DFT results

Compound & Symmetry & Case & Functional & Result & expt. \\
\hline
dissolved hydrogen in tungsten containing 20 parts per million zirconium at 265 °C & - & - & PBE with harmonic transition-state theory and trapping & log10 of the apparent diffusion coefficient in m²/s -8.553; log10 of the permeability in mol m⁻¹ s⁻¹ Pa^(−1/2) -18.17 & - \\
triclinic Bi$_2$B$_8$O$_{15}$ & P$\bar{1}$, no. 2 & - & G0W0 with spin-orbit coupling & computed E$_g$ 6.2 eV & - \\
orthorhombic AuIn intermetallic & Cmcm, no. 63 & - & r2SCAN+rVV10 & net magnetization 0.0 Bohr magnetons per atom & - \\
Pt2BeAl & Fm-3m & - & r2SCAN & crystal density 13.58 g/cm³; crystal binding energy relative to isolated atoms 5.52 eV/atom; density of states at the Fermi level 0.406 per eV per atom & - \\
Li2MgGeO4 & Pmn21 & - & r2SCAN+U, scaled to measurement & Mn²⁺ luminescence energy from r2SCAN+U 2.44 eV & - \\
rhombohedral NaBiS$_2$ (sodium bismuth sulfide) & R$\bar{3}$m, no. 166 & point defect H$_{i}$ & the study of a defect (r2SCAN, against HSE06's band edges) & formation energy of the defect with the Fermi level at mid-gap, under growth conditions that favour it 1.07 eV; formation energy of H_i⁺ at the VBM 0.01 eV & - \\
rhombohedral Li$_3$Sr$_4$PdP$_2$ (lithium strontium palladium phosphide) & R3m, no. 160 & - & r2SCAN & net magnetization 0.1 Bohr magnetons per atom & - \\
ZrCuSi2 & P4/nmm & - & r2SCAN & formation energy per atom -0.5 eV/atom & - \\
monoclinic AlNaGe$_3$O$_8$ & Cm, no. 8 & - & r2SCAN & crystal density 4.95 g/cm³; crystal binding energy relative to isolated atoms 5.14 eV/atom & - \\
orthorhombic GaRhCl$_6$ (gallium rhodium chloride) & Pnn2, no. 34 & treated as non-magnetic & r2SCAN & formation energy per atom -1.0 eV/atom & - \\
polar o-phase HfO$_2$ with 1 extra La, 1 extra O, 1 extra Ta, 2 missing Hf and a net charge of −2 (model 144295) & - & - & PBEsol & energy relative to the initial configuration -0.09 eV & - \\
tetragonal MnAl intermetallic & P4/nmm, no. 129 & - & PBE & highest magnetic moment on any atom 0.99 μ_B; μ$_{0M}$ 0.00 T; modulus of the electron spin polarization P(E$_F$) 0.0 %; energy of the lowest non-ferromagnetic order relative to the ferromagnetic state -12 meV per magnetic atom & MnAl (L1_0, P4/mmm): saturation magnetisation = 0.704 T; MnAl (τ, P4/mmm): ordered moment = 1.94 μB (for Mn) \\
tetragonal Cd$_3$ZnS$_4$ (cadmium zinc sulfide) & I$\bar{4}$2m, no. 121 & - & HSE06+D3 & computed direct band gap 2.42 eV; crystal density 4.78 g/cm³; E$_{hull}$ (compound itself excluded from the hull) 6 meV atom⁻¹ & - \\
α-ZrNCl & Pmmn & - & vdW-DF3-opt2 & formation energy per atom -2.0 eV/atom & - \\
Si: the Si(001) surface with 4 Cl added and 2 Si removed, structure 103bd8 & - & - & r2SCAN & energy relative to the initial configuration -0.54 eV & - \\
trigonal CsLiWO$_4$ (cesium lithium tungsten oxide) & P31c, no. 159 & - & HSE06 & computed E$_g$ 6.4 eV & - \\